Compound & Space group & System & Theory & Remark & Result & experiment \\
\hline
intermetallic Ca3Pt2Ga9 & C2/m, No. 12 & point defect Ta_{Ca} (16-fold site), 1 out of 6 & PBEsol & - & density of states within about 0.4 eV of the Fermi level 0.309 states/eV per atom & - \\
perovskite CrInO3 & - & (001) slab, slab thickness = 7.7 Å & r2SCAN+rVV10 & not the ground state & net magnetic moment 0.60 μB/atom & - \\
titanium silicide (Ti2Si) & P-62m, No. 189 & (10-10) slab, slab thickness = 5.9 Å & GAM & - & work function 3.87 eV & - \\
K2BaCuN6O12 & Fmmm & neutral N vacancy (site 2 of 3), 44-atom cell & r2SCANh & - & calculated widest gap near the Fermi level 1.881 eV; calculated gap between filled and empty levels 1.881 eV; net spin moment of the cell 3 μB; largest spin moment on one atom 0.625 μB & - \\
yttrium indium tin bromide (YInSnBr6) & P312, No. 149 & (11-20) slab, slab thickness = 3.7 Å & r2SCAN & - & surface energy 0.19 J/m2 & - \\
iron silicide (Fe5Si3) & Im-3m, No. 229 & - & WC & - & density of states within about 0.4 eV of the Fermi level 0.620 states/eV per atom; spin polarisation near the Fermi level 27.85 %; largest spin moment on one atom 2.387 μB & Fe5Si3 (Mn5Si3 type, P63/mcm): ordered moment 1.55 μB (for Fe, other of two inequivalent Fe sites) \\
barium tantalum ruthenium oxide (Ba2TaRuO6) & P4/mmm, No. 123 & point defect N_{O} (next to 2 Ta), 1 out of 24 & LDA & doubtful: it includes the strain energy of another functional's geometry & substitution energy 3.18 eV & - \\
lead cadmium telluride (Pb4CdTe5) & C2/m, No. 12 & - & r2SCAN+SOC & doubtful: it includes the strain energy of another functional's geometry & formation energy -0.41 eV/atom & - \\
rubidium chromium chloride (Rb2CrCl4) & I4/mmm, No. 139 & (100) slab, slab thickness = 7.4 Å & HSE12s & - & electron affinity 2.22 eV & - \\
LaB2C & R-3m, No. 166 & point defect Ta_{La} (3-fold site), 1 out of 6 & r2SCAN+D3(BJ)-ATM+SOC & - & density of states within about 0.4 eV of the Fermi level 0.230 states/eV per atom & - \\
intermetallic NbPd2Al3 & P4/mmm, No. 123 & (101) slab, slab thickness = 14.1 Å & PBEsol & - & work function 4.50 eV & - \\
intermetallic Pt2Ni5Ga2 & C2/m, No. 12 & - & HSE06 & - & calculated band gap 0.00 eV & - \\